Calculated properties

Q: What does r²SCAN give for GeSi$_{13}$ in Cm ([010] axis strained uniaxially by -1.6%)?
A: The longest distance from Ge to its first shell of neighbours is 2.396 Å and the mean transverse strain is 0.318 %.

Task: estimate the HSE result for Sr2Ca2SiGe in Imma (-1.5% biaxial strain in the (001) plane).
Answer: longest distance from Ge to its first shell of neighbours 3.163 Å and strain normal to the (001) plane 1.201 %

Q: What does GGA-PBEsol give for SnSi$_{6}$C$_{3}$Ge$_{4}$ in Cm ([100] axis strained uniaxially by +1.5%)?
A: The longest distance from Ge to its first shell of neighbours is 2.771 Å.

Q: What does r²SCAN give for Ba$_{3}$Ge$_{2}$Si$_{2}$ in Immm (under biaxial strain of +2.25% in the (001) plane)?
A: The longest distance from Ge to its first shell of neighbours is 2.524 Å and the strain normal to the (001) plane is -1.030 %.

Q: What does HSE give for α-PbO2-type GeO$_{2}$ (under biaxial strain of -3% in the (010) plane)?
A: The longest distance from Ge to its first shell of neighbours is 1.943 Å and the strain normal to the (010) plane is 2.624 %.

Task: estimate the HSE result for Ag6Ge2O7 in P21 (+2% uniaxial strain along [001]).
Answer: longest distance from Ge to its first shell of neighbours 1.796 Å and mean transverse strain -0.743 %

Task: estimate the HSE result for Mg$_{4}$Sn$_{3}$GeAs$_{8}$ in P1.
Answer: longest distance from Ge to its first shell of neighbours 2.448 Å

Task: estimate the r²SCAN result for Y$_{3}$Ge$_{7}$ in Cmmm (under biaxial strain of +3.6% in the (001) plane).
Answer: longest distance from Ge to its first shell of neighbours 3.160 Å and strain normal to the (001) plane -3.149 %

Q: What does r²SCAN give for Si7GeSn6 in Imm2 (at 2 GPa)?
A: The longest distance from Ge to its first shell of neighbours is 2.594 Å and the change in volume is -2.816 %.

Q: What does r²SCAN give for orthorhombic Cu2GeSe3 in Imm2?
A: The longest distance from Ge to its first shell of neighbours is 2.505 Å.

Q: What does r²SCAN give for Pd2Pt4Ge3 in Amm2 (+1% uniaxial strain along [010])?
A: The longest distance from Ge to its first shell of neighbours is 2.846 Å and the mean transverse strain is -0.385 %.

Task: estimate the r²SCAN result for Si$_{3}$C$_{2}$Ge in C222 (under an applied pressure of 3 GPa).
Answer: longest distance from Ge to its first shell of neighbours 2.252 Å and change in volume -1.912 %

Task: estimate the HSE result for Zr$_{4}$Pt$_{4}$SnGeSi$_{2}$ in Pm ([001] axis strained uniaxially by -1.2%).
Answer: longest distance from Ge to its first shell of neighbours 2.682 Å and mean transverse strain 0.360 %

Task: estimate the r²SCAN result for Sc4Mn2Fe2Si3Ge in Pm (-3% biaxial strain in the (010) plane).
Answer: longest distance from Ge to its first shell of neighbours 2.778 Å and strain normal to the (010) plane 2.477 %

Task: estimate the r²SCAN result for Sn$_{3}$Si$_{2}$GeN$_{8}$ in Cm (under an applied pressure of 2.5 GPa).
Answer: longest distance from Ge to its first shell of neighbours 2.126 Å and change in volume -1.075 %

Q: What does r²SCAN give for TiSi2-type TiGe$_{2}$ (under biaxial strain of -0.5% in the (010) plane)?
A: The longest distance from Ge to its first shell of neighbours is 2.915 Å and the strain normal to the (010) plane is 0.131 %.